First-principles data

Calculations on cubic indium phosphide (F-43m, No. 216) with G₀W₀@HSE06 yield a least direct gap by G0W0 from HSE06 of 1.52 eV and an excess of the least direct gap over the band gap by G0W0 from HSE06 of 0.00 eV. Measurements on InP (F-43m) find a band gap of 1.41 eV (direct). With DFT-r2SCAN, we obtain for the (210) facet of orthorhombic ScCoSn (Pnma, No. 62) a work function of 3.91 eV.